{"formula": "monoclinic CuAlO2", "sg": "C2/m, #12", "case": "using the CuCrO2 cell parameters", "xc": "PBEsol", "average nearest-neighbor distance [Å]": 1.910, "average of the 6 shortest interatomic distances from the Al site [Å]": 1.943}
{"formula": "monoclinic WMo2N3", "sg": "C2/m, #12", "case": "[100]–[010] shear strain: +1.8%", "xc": "r2SCAN", "average nearest-neighbor distance [Å]": 2.158, "d_min(W–first shell) [Å]": 2.149, "maximum first-shell W–neighbour separation r_max [Å]": 2.186}
{"formula": "hexagonal Pd6AlBBi", "sg": "P-6, #174", "case": "uniaxially strained by -3.6% along [0001], zero transverse strain", "xc": "r2SCAN", "average nearest-neighbor distance [Å]": 2.389, "d_min(Pd–first shell) [Å]": 2.208, "maximum first-shell Pd–neighbour separation r_max [Å]": 2.470}
{"formula": "MoReS4", "case": "sheet, +2% biaxial strain in its plane", "xc": "LDA", "average nearest-neighbor distance [Å]": 2.368, "thickness between the outermost atoms [Å]": 3.206, "d_min(Mo–first shell) [Å]": 2.378, "maximum first-shell Mo–neighbour separation r_max [Å]": 2.436}
{"formula": "ordered W0.5Mo0.5SSe", "case": "free-standing 2D crystal, strained +0.75% along both in-plane axes", "xc": "PBEsol", "average nearest-neighbor distance [Å]": 2.439, "thickness between the outermost atoms [Å]": 3.349, "d_min(W–first shell) [Å]": 2.405, "maximum first-shell W–neighbour separation r_max [Å]": 2.524}
{"formula": "tetragonal KNi2Se2", "sg": "I4/mmm, #139", "case": "biaxially strained by +2.4% in the (001) plane, cell otherwise fixed", "xc": "PBEsol", "average nearest-neighbor distance [Å]": 2.568, "d_min(Se–first shell) [Å]": 2.360, "maximum first-shell Se–neighbour separation r_max [Å]": 2.360}
{"formula": "cubic InWO3", "sg": "Pm-3m, #221", "case": "uniaxially strained by +1.5% along [001], zero transverse strain", "xc": "PBEsol", "average nearest-neighbor distance [Å]": 2.150, "d_min(In–first shell) [Å]": 2.801, "maximum first-shell In–neighbour separation r_max [Å]": 2.822}
{"formula": "tetragonal AuAlS2", "sg": "P4/mmm, #123", "case": "biaxially strained by +1% in the (010) plane, cell otherwise fixed", "xc": "rev-vdW-DF2", "average nearest-neighbor distance [Å]": 2.584, "d_min(Au–first shell) [Å]": 2.584, "maximum first-shell Au–neighbour separation r_max [Å]": 2.628}
{"formula": "siderite (FeCO3)", "sg": "R-3c", "case": "+3% uniaxial strain along [1-100], other dimensions held", "xc": "r2SCAN", "average nearest-neighbor distance [Å]": 1.462, "d_min(O–first shell) [Å]": 1.294, "maximum first-shell O–neighbour separation r_max [Å]": 1.294}
{"formula": "VW3S7Se", "sg": "P3m1", "case": "on the lattice of NbW3S7Se", "xc": "rev-vdW-DF2", "average nearest-neighbor distance [Å]": 2.421, "average of the 6 shortest interatomic distances from the V site [Å]": 2.370}
{"formula": "tetragonal Sr2MnO4", "sg": "I4/mmm, #139", "case": "[100]–[001] shear strain: +2.25%", "xc": "LDA", "average nearest-neighbor distance [Å]": 2.047, "d_min(O–first shell) [Å]": 1.855, "maximum first-shell O–neighbour separation r_max [Å]": 1.928}
{"formula": "monoclinic ordered W0.25Mo0.75Se0.25Te1.75", "sg": "Pm, #6", "case": "biaxially strained by +2.4% in the (001) plane, cell otherwise fixed", "xc": "r²SCAN+D3(BJ)", "average nearest-neighbor distance [Å]": 2.722, "d_min(Te–first shell) [Å]": 2.702, "maximum first-shell Te–neighbour separation r_max [Å]": 2.857}